amorphous InGaZnO4 bearing 6.9 OH groups per square nanometer, surface O atom (bonded to Ga and In, and to Al of the adsorbate; 1.2 Å below the adsorbate-free surface's top heavy atom) beside the adsorbed product of the step O-AlMe2* + H2O → O-AlMe(OH)* + CH4 (earlier: AlMe3 monomer binds at O-H and loses Me as CH4), coverage 0.86 per nm² by r2SCAN+rVV10 (remark: one small patch, and a learned potential made the glass; the surface is metastable, as it has a lower form; the product may have lower forms) -> bond length O-Ga 1.82 Å, bond length O-In 2.12 Å, bond length O-Al (to the adsorbate) 1.81 Å